DFT results

formula & theory & remark & reaction barrier measured from the adsorbed reactant [eV] \\
\hline
surface step RuO3(OH)(ads) → RuO3(ads) + OH(ads) on CsCl-structured RuSi(110) with mixed Ru/Si termination & optB88-vdW//rev-vdW-DF2 & the same calculation in rev-vdW-DF2 missed its lab check; the surface itself rearranges; only an estimate, as no saddle converged; a reactant or product has no intact minimum & 0.70 \\